Calculated properties

Within DFT-r2SCAN, orthorhombic Ba2RhH5 (barium rhodium hydride) in Pmn2_1 is found to have a density of 4.87 g/cm^3, an energy relative to competing phases of 3 meV atom⁻¹ and a cohesive energy per atom of 3.28 eV per atom.